Simulation summary

Compound & Case & Method & Remark & ΔG⦵ at 25 °C [kJ/mol] \\
\hline
aqueous conversion of [NbO(C2H4NO2)(C2H5NO2)(OH)2] (distorted octahedral, singlet, ligand bound by 1 amine N and 2 carboxyl O, protonated at amine N) to [NbO(C2H4NO2)2(OH)] (octahedral, singlet, ligand bound by 2 amine N and 2 carboxyl O) & balanced by liquid water; ligand, in any protonation state: glycinate & PBE0-D3(BJ)/SMD//B3LYP-D4 with no outer waters & not checked against measurements & 6.8 \\
the aqueous conversion of [Mn(C2H6O7P2)(H2O)4]⁺ (octahedral, quintet, ligand bound by 2 phosphoryl O, protonated at alcohol O and phosphoryl O ×2) to [Mn(C2H7O7P2)(OH)(H2O)3]⁺ (octahedral, quintet, ligand bound by 2 phosphoryl O, protonated at alcohol O and phosphoryl O ×3) & balanced by liquid water; ligand, in any protonation state: 1-hydroxyethane-1,1-diphosphonate & PBE0-D3(BJ)/SMD//B3LYP-D4 with no outer waters & not checked against measurements & 5.6 \\
aqueous conversion of [Zr(C6H5O)(OH)(H2O)6]²⁺ (dodecahedral, singlet, ligand bound by 1 phenolic O) to [Zr(C6H5O)(OH)(H2O)4]²⁺ (octahedral, singlet, ligand bound by 1 phenolic O) & balanced by liquid water; ligand, in any protonation state: phenolate & r²SCAN-D4/SMD//B3LYP-D4 with no outer waters & not checked against measurements & 4.7 \\
aqueous conversion of [Hf(C6H4O2)2(OH)2]²⁻ (octahedral, singlet, ligand bound by 4 phenolic O) to [Hf(C6H4O2)(C6H5O2)(OH)3]²⁻ (octahedral, singlet, ligand bound by 3 phenolic O, protonated at phenolic O) & balanced by liquid water; ligand, in any protonation state: catecholate & ωB97M-V/SMD//B3LYP-D4 with 12 explicit outer waters and a learned potential's vibrations & not checked against measurements; unsure by about 10 kJ/mol & 15.0 \\
the aqueous conversion of [Ce(C2H6O7P2)(H2O)6]⁺ (capped square antiprismatic, doublet, ligand bound by 1 alcohol OH and 2 phosphoryl O, protonated at coordinated alcohol O and phosphoryl O ×2) to [Ce(C2H6O7P2)(H2O)6]⁺ (square antiprismatic, doublet, ligand bound by 2 phosphoryl O, protonated at alcohol O and phosphoryl O ×2) & ligand, in any protonation state: 1-hydroxyethane-1,1-diphosphonate & r²SCAN-D4/SMD//B3LYP-D4 with no outer waters & not checked against measurements; Ce's f orbital was held fixed, which can move it by several kJ/mol & -4.3 \\
the aqueous conversion of [Mn(C2H7O7P2)(H2O)4]⁺ (octahedral, sextet, ligand bound by 2 phosphoryl O, protonated at alcohol O and phosphoryl O ×3) to [Mn(C2H7O7P2)(H2O)5]⁺ (octahedral, sextet, ligand bound by 1 phosphoryl O, protonated at alcohol O and phosphoryl O ×3) & balanced by liquid water; ligand, in any protonation state: 1-hydroxyethane-1,1-diphosphonate & r²SCAN-D4/SMD//B3LYP-D4 with no outer waters & not checked against measurements & 9.4 \\
the aqueous conversion of [Ru(C2H5O7P2)(OH)(H2O)2] (octahedral, triplet, ligand bound by 1 alcohol O and 2 phosphoryl O, protonated at phosphoryl O ×2) to [Ru(C2H6O7P2)(OH)2(H2O)] (trigonal bipyramidal, singlet, ligand bound by 1 alcohol O and 1 phosphoryl O, protonated at phosphoryl O ×3) & balanced by liquid water; ligand, in any protonation state: 1-hydroxyethane-1,1-diphosphonate & r²SCAN-D4/SMD//B3LYP-D4 with no outer waters & not checked against measurements & 43.8 \\
aqueous conversion of [Cd(C2O4)(OH)(H2O)2]⁻ (distorted trigonal bipyramidal, singlet, ligand bound by 2 carboxyl O) to [Cd(C2O4)(OH)(H2O)3]⁻ (trigonal bipyramidal, singlet, ligand bound by 1 carboxyl O) & balanced by liquid water; ligand, in any protonation state: oxalate & r²SCAN-D4/SMD//B3LYP-D4 with no outer waters & not checked against measurements & 24.3 \\
aqueous conversion of [Co(C2HO4)(H2O)5]²⁺ (octahedral, singlet, ligand bound by 1 carboxyl O, protonated at carboxyl O) to [Co(C2HO4)(H2O)4]²⁺ (octahedral, quintet, ligand bound by 2 carboxyl O, protonated at carboxyl O) & balanced by liquid water; ligand, in any protonation state: oxalate & ωB97M-V/SMD//B3LYP-D4 with no outer waters & not checked against measurements & 44.4 \\
aqueous conversion of [Au(SO4)2(H2O)2]⁻ (square planar, singlet, ligand bound by 2 sulfuryl O) to [Au(HSO4)(SO4)(OH)(H2O)]⁻ (square planar, singlet, ligand bound by 2 sulfuryl O, protonated at sulfuryl O) & balanced by liquid water; ligand, in any protonation state: sulfate & ωB97M-V/SMD//B3LYP-D4 with 12 explicit outer waters and a learned potential's vibrations & not checked against measurements; unsure by about 10 kJ/mol & 19.0 \\
the aqueous conversion of [Sr(C6H4O2)(OH)(H2O)6]⁻ (distorted capped square antiprismatic, singlet, ligand bound by 2 phenolic O) to [Sr(C6H4O2)(OH)(H2O)4]⁻ (capped trigonal prismatic, singlet, ligand bound by 2 phenolic O) & balanced by liquid water; ligand, in any protonation state: catecholate & ωB97M-V/SMD//B3LYP-D4 with no outer waters & not checked against measurements & 7.9 \\
aqueous conversion of [Ta(C6H10NO4)(OH)2(H2O)] (distorted pentagonal bipyramidal, singlet, ligand bound by 2 alcohol O, 1 amine N and 1 carboxyl O) to [Ta(C6H10NO4)(OH)2] (octahedral, singlet, ligand bound by 2 alcohol O, 1 amine N and 1 carboxyl O) & balanced by liquid water; ligand, in any protonation state: bicinate & ωB97M-V/SMD//B3LYP-D4 with no outer waters & not checked against measurements & -14.1 \\
aqueous conversion of [Ti(C3H2O4)2(OH)(H2O)]⁻ (octahedral, singlet, ligand bound by 4 carboxyl O) to [Ti(C3H2O4)2(OH)]⁻ (square pyramidal, singlet, ligand bound by 4 carboxyl O) & balanced by liquid water; ligand, in any protonation state: malonate & ωB97M-V/SMD//B3LYP-D4 with no outer waters & not checked against measurements & 14.1 \\
aqueous conversion of [Ce(C2O4)2(OH)(H2O)2]²⁻ (distorted capped trigonal prismatic, doublet, ligand bound by 4 carboxyl O) to [Ce(C2O4)2(OH)(H2O)]²⁻ (trigonal prismatic, doublet, ligand bound by 4 carboxyl O) & balanced by liquid water; ligand, in any protonation state: oxalate & PBE0-D3(BJ)/SMD//B3LYP-D4 with no outer waters & not checked against measurements & -10.3 \\
aqueous conversion of [Pt(SO4)(OH)(H2O)2]⁻ (square planar, singlet, ligand bound by 1 sulfuryl O) to [Pt(SO4)(OH)(H2O)]⁻ (square planar, singlet, ligand bound by 2 sulfuryl O) & balanced by liquid water; ligand, in any protonation state: sulfate & LC-ωPBE-D3(BJ)/SMD//B3LYP-D4 with no outer waters & not checked against measurements & 11.2 \\
aqueous conversion of [TiO(C2H4O2)2(H2O)3]²⁺ (distorted octahedral, singlet, ligand bound by 2 carboxyl O, protonated at carboxyl O ×2) to [Ti(C2H3O2)(C2H4O2)(OH)(H2O)3]²⁺ (octahedral, singlet, ligand bound by 2 carboxyl O, protonated at carboxyl O) & balanced by liquid water; ligand, in any protonation state: acetate & r²SCAN-D4/SMD//B3LYP-D4 with no outer waters & not checked against measurements & 0.5 \\
aqueous conversion of [Mg(C3H3O4)(H2O)4]⁺ (octahedral, singlet, ligand bound by 2 carboxyl O, protonated at carboxyl O) to [Mg(C3H3O4)(H2O)5]⁺ (octahedral, singlet, ligand bound by 1 carboxyl O, protonated at carboxyl O) & balanced by liquid water; ligand, in any protonation state: malonate & PBE0-D3(BJ)/SMD//B3LYP-D4 with no outer waters & not checked against measurements & 3.6 \\
aqueous conversion of [CuI2(H2O)2]⁻ (tetrahedral, singlet) to [CuI2]⁻ (linear, singlet) & reaction balanced with liquid water & ωB97M-V/SMD//B3LYP-D4 with 12 explicit outer waters and a learned potential's vibrations & not checked against measurements; unsure by about 10 kJ/mol & 8.0 \\
aqueous conversion of [Mg(C4H5O6)(H2O)5]⁺ (octahedral, singlet, ligand bound by 1 carboxyl O, protonated at alcohol O ×2 and carboxyl O) to [Mg(C4H5O6)(H2O)4]⁺ (octahedral, singlet, ligand bound by 1 alcohol OH and 1 carboxyl O, protonated at alcohol O, carboxyl O and coordinated alcohol O) & balanced by liquid water; ligand, in any protonation state: L-tartrate & ωB97M-V/SMD//B3LYP-D4 with no outer waters & not checked against measurements & -0.6 \\
aqueous conversion of [Zr(C5H8NO4)(OH)3(H2O)] (distorted octahedral, singlet, ligand bound by 2 carboxyl O, protonated at amine N) to [Zr(C5H7NO4)(OH)2(H2O)2] (pentagonal bipyramidal, singlet, ligand bound by 1 amine N and 2 carboxyl O) & balanced by liquid water; ligand, in any protonation state: L-glutamate & LC-ωPBE-D3(BJ)/SMD//B3LYP-D4 with no outer waters & not checked against measurements & 6.5 \\
aqueous conversion of [Hf(C4H4O4)(OH)2(H2O)2] (octahedral, singlet, ligand bound by 2 carboxyl O) to [Hf(C4H5O4)(OH)3(H2O)2] (octahedral, singlet, ligand bound by 1 carboxyl O, protonated at carboxyl O) & balanced by liquid water; ligand, in any protonation state: succinate & ωB97M-V/SMD//B3LYP-D4 with 12 explicit outer waters and a learned potential's vibrations & not checked against measurements; unsure by about 10 kJ/mol & 25.0 \\
aqueous conversion of [Ce(C5H7O2)(OH)(H2O)6]²⁺ (tricapped trigonal prismatic, singlet, ligand bound by 2 carbonyl O) to [Ce(C5H7O2)(OH)(H2O)5]²⁺ (dodecahedral, singlet, ligand bound by 2 carbonyl O) & balanced by liquid water; ligand, in any protonation state: acetylacetonate & ωB97M-V/SMD//B3LYP-D4 with no outer waters & not checked against measurements & -9.2 \\
aqueous conversion of [Hf(C2H2O3)(H2O)6]²⁺ (dodecahedral, singlet, ligand bound by 1 alcohol O and 1 carboxyl O) to [Hf(C2H3O3)(OH)(H2O)4]²⁺ (pentagonal bipyramidal, singlet, ligand bound by 1 alcohol OH and 1 carboxyl O, protonated at coordinated alcohol O) & balanced by liquid water; ligand, in any protonation state: glycolate & LC-ωPBE-D3(BJ)/SMD//B3LYP-D4 with no outer waters & not checked against measurements & -9.9 \\
aqueous conversion of [TaOF2(OH)2(H2O)]⁻ (distorted octahedral, singlet) to [TaOF2(OH)2]⁻ (square pyramidal, singlet) & reaction balanced with liquid water & r²SCAN-D4/SMD//B3LYP-D4 with no outer waters & not checked against measurements & 7.9 \\
aqueous conversion of [Sn(SO4)2]²⁻ (distorted pyramidal, with the ion at the apex, singlet, ligand bound by 4 sulfuryl O) to [Sn(SO4)2(H2O)2]²⁻ (seesaw, singlet, ligand bound by 2 sulfuryl O) & balanced by liquid water; ligand, in any protonation state: sulfate & r²SCAN-D4/SMD//B3LYP-D4 with no outer waters & not checked against measurements & -10.6 \\
aqueous conversion of [Ge(C6H5O3)(OH)3(H2O)] (octahedral, singlet, ligand bound by 1 carbonyl O and 1 phenolic O) to [Ge(C6H5O3)(OH)3] (trigonal bipyramidal, singlet, ligand bound by 1 carbonyl O and 1 phenolic O) & balanced by liquid water; ligand, in any protonation state: maltolate & ωB97M-V/SMD//B3LYP-D4 with 12 explicit outer waters and a learned potential's vibrations & not checked against measurements; unsure by about 10 kJ/mol & 24.0 \\
conversion of singlet distorted octahedral [Ti(NH$_3$)(OH)$_4$(H$_2$O)] to singlet trigonal bipyramidal [Ti(NH$_3$)(OH)$_4$] in aqueous solution & reaction balanced with liquid water & PBE0-D3(BJ)/SMD//B3LYP-D4 with no outer waters & not checked against measurements & -14.9 \\
aqueous conversion of [Zr(C4H5NO4)(OH)2(H2O)2] (distorted pentagonal bipyramidal, singlet, ligand bound by 1 amine N and 2 carboxyl O) to [Zr(C4H5NO4)(OH)2(H2O)] (octahedral, singlet, ligand bound by 1 amine N and 2 carboxyl O) & balanced by liquid water; ligand, in any protonation state: L-aspartate & PBE0-D3(BJ)/SMD//B3LYP-D4 with no outer waters & not checked against measurements & -6.8 \\
aqueous conversion of [TeO(C2HO4)2(OH)3]⁻ (octahedral, singlet, ligand bound by 2 carboxyl O, protonated at carboxyl O ×2) to [TeO(C2O4)2(OH)]⁻ (octahedral, singlet, ligand bound by 4 carboxyl O) & balanced by liquid water; ligand, in any protonation state: oxalate & PBE0-D3(BJ)/SMD//B3LYP-D4 with no outer waters & not checked against measurements & -28.6 \\
the aqueous conversion of [TiCl2(OH)2(H2O)2]⁻ (distorted octahedral, doublet) to [TiCl2(OH)2]⁻ (tetrahedral, doublet) & balanced by liquid water & ωB97M-V/SMD//B3LYP-D4 with no outer waters & not checked against measurements & 13.4 \\
aqueous conversion of [Zr(C2H4NO2)(C2H5NO2)(OH)(H2O)3]²⁺ (pentagonal bipyramidal, singlet, ligand bound by 1 amine N and 2 carboxyl O, protonated at amine N) to [Zr(C2H5NO2)2(OH)2(H2O)2]²⁺ (pentagonal bipyramidal, singlet, ligand bound by 3 carboxyl O, protonated at amine N ×2) & balanced by liquid water; ligand, in any protonation state: glycinate & ωB97M-V/SMD//B3LYP-D4 with 12 explicit outer waters and a learned potential's vibrations & not checked against measurements; unsure by about 10 kJ/mol & 18.0 \\
aqueous conversion of [Fe(C5H8NO4)(OH)(H2O)3]⁺ (octahedral, sextet, ligand bound by 1 amine N and 1 carboxyl O, protonated at carboxyl O) to [Fe(C5H8NO4)(OH)(H2O)4]⁺ (octahedral, sextet, ligand bound by 1 carboxyl O, protonated at amine N) & balanced by liquid water; ligand, in any protonation state: L-glutamate & ωB97M-V/SMD//B3LYP-D4 with 12 explicit outer waters and a learned potential's vibrations & not checked against measurements; unsure by about 10 kJ/mol & 16.0 \\